{"compound": "interstitial C at the Σ3 (112)[1-10] symmetric tilt grain boundary in CsCl-type RuAl", "system": "2.29 solute atoms per nm²", "method": "r²SCAN", "d_min(C-Ru) [angstrom]": 1.95, "d_min(C-Al) [angstrom]": 2.03, "Q_Bader of solute C [e]": -1.51, "GB expansion along the plane normal, referenced to the clean GB [angstrom]": 0.14}
{"compound": "Ru", "space_group": "P63/mmc", "system": "Ti-C pair (Ti on Ru's site and interstitial C), 96-site supercell, 2.07 Å apart, sharing 4 host neighbours, C beside 5 Ru", "method": "r²SCAN", "shortest C-Ru interatomic distance [angstrom]": 1.97}